DFT results

[r2SCAN meta-GGA] GaAl7N8 (Cm), Li on Ga's site, an ordered alloy: unpaired electrons (charge -1) = 1, unpaired electrons (charge -2) = 0.0
[r2SCAN meta-GGA] rutile germanium oxide, Sr replacing Ge: unpaired electrons (charge -1) = 1, unpaired electrons (charge -2) = 0.0
[r2SCAN meta-GGA] HfZrO4 (P21), Re on Hf's site, an ordered alloy (remark: the spin is unsure): unpaired electrons (charge -5) = 0.0, local moment on the Re atom (charge +2, in its PAW sphere) = 0.80 μB, local moment on the Re atom (charge +1, in its PAW sphere) = 1.62 μB, local moment on the Re atom (charge 0, in its PAW sphere) = 2.47 μB, local moment on the Re atom (charge -1, in its PAW sphere) = 1.78 μB
[r²SCAN+rVV10] clausthalite (lead monoselenide), C replacing Pb (remark: a lower state may be missing): unpaired electrons (charge +1) = 1, local moment on the C atom (charge +1, in its PAW sphere) = 0.34 μB
[r2SCAN meta-GGA] monoclinic zirconium oxide (P2₁/c), Re replacing Zr (remark: the spin is unsure): unpaired electrons (charge -3) = 0.0
[r2SCAN meta-GGA] MgAl2O4 spinel (Fd-3m), Ta on Mg's site (remark: the spin is unsure): unpaired electrons (charge +3) = 0.0, unpaired electrons (charge +2) = 1, unpaired electrons (charge +1) = 2, unpaired electrons (charge 0) = 3, unpaired electrons (charge -1) = 2, local moment on the Ta atom (charge +2, in its PAW sphere) = 0.74 μB
[r2SCAN meta-GGA] hafnium(IV) silicate (I4₁/amd), N interstitial (remark: the spin is unsure; a lower state may be missing): unpaired electrons (charge +5) = 0.0, unpaired electrons (charge +4) = 1, unpaired electrons (charge +3) = 0.0, unpaired electrons (charge +1) = 0.0, unpaired electrons (charge 0) = 1, unpaired electrons (charge -1) = 0.0
[r2SCAN meta-GGA] YAG (yttrium aluminium garnet) (Ia3̄d), Br replacing O: unpaired electrons (charge +5) = 0.0, unpaired electrons (charge +4) = 1, unpaired electrons (charge +2) = 1, unpaired electrons (charge +1) = 0.0, unpaired electrons (charge 0) = 1, local moment on the Br atom (charge +4, in its PAW sphere) = 0.30 μB
[r²SCAN+rVV10] AlAs₄In₃ (P4̄3m), Au replacing Al, ordered phase of the alloy (remark: the spin is unsure): unpaired electrons (charge -1) = 1, unpaired electrons (charge -2) = 0.0, local moment on the Au atom (charge -1, in its PAW sphere) = 0.17 μB
[r²SCAN+rVV10] CdMg₃Te₄ (P4̄3m), Pt interstitial, ordered phase of the alloy (remark: the spin is unsure; a lower state may be missing): unpaired electrons (charge +1) = 1, unpaired electrons (charge 0) = 0.0, unpaired electrons (charge -1) = 1, unpaired electrons (charge -2) = 0.0, local moment on the Pt atom (charge +1, in its PAW sphere) = 0.35 μB, local moment on the Pt atom (charge -1, in its PAW sphere) = 0.18 μB
[r2SCAN meta-GGA] Zn2SnO4 (P4122), As on O's site, on the 8d site with 3 Zn + 1 Sn neighbours at a mean 2.04 Å (remark: a lower state may be missing; the spin is unsure): unpaired electrons (charge +5) = 0.0, unpaired electrons (charge 0) = 1, unpaired electrons (charge -1) = 0.0, local moment on the As atom (charge 0, in its PAW sphere) = 0.34 μB
[r²SCAN+rVV10] 1T-hafnium(IV) sulfide, Ru interstitial (remark: the spin is unsure; a lower state may be missing): unpaired electrons (charge +2) = 0.0, unpaired electrons (charge +1) = 1, unpaired electrons (charge 0) = 2, unpaired electrons (charge -1) = 1, unpaired electrons (charge -2) = 0.0, local moment on the Ru atom (charge +1, in its PAW sphere) = 0.35 μB
[r²SCAN+rVV10] cubic gallium(III) antimonide, Mn interstitial (remark: a lower state may be missing): unpaired electrons (charge +2) = 5, unpaired electrons (charge +1) = 4
[r2SCAN meta-GGA] AlInP₂ (P4̄m2), Ca replacing Al: unpaired electrons (charge 0) = 1, unpaired electrons (charge -1) = 0.0
[r²SCAN+rVV10] Al₂AsSb (P4̄m2), Mo replacing Al, ordered phase of the alloy (remark: the spin is unsure): unpaired electrons (charge +1) = 2, unpaired electrons (charge 0) = 3, local moment on the Mo atom (charge +1, in its PAW sphere) = 1.85 μB, local moment on the Mo atom (charge 0, in its PAW sphere) = 2.42 μB
[r²SCAN+rVV10] α-arsenic(III) telluride, Pd replacing As, 4i lattice site, nearest-neighbour shell of 6 Te atoms, mean separation 2.87 Å (remark: the spin is unsure): unpaired electrons (charge +1) = 0.0, unpaired electrons (charge 0) = 1, local moment on the Pd atom (charge 0, in its PAW sphere) = 0.23 μB